WSeS [P-3m1] by r2SCAN+rVV10 -> magnetization M 0.00 μ_B/atom
Cu₃Al₅As₂Se₆ [I4̄3m] by r2SCAN+rVV10 -> shear modulus of elasticity 34 GPa, E-modulus 89 GPa
Hf₄C₃O (2 0 1) surface [Cmmm] by r2SCAN -> E_ads(F) from r2SCAN -2.40 eV
Li2Ni12As7 [P-6] by r2SCAN+rVV10 -> mass density 7.64 g/cc, E_hull (compound itself excluded from the hull) -7 meV/atom, cohesive energy of the solid 4.35 eV per atom, density of states at the Fermi level 0.55 per eV per atom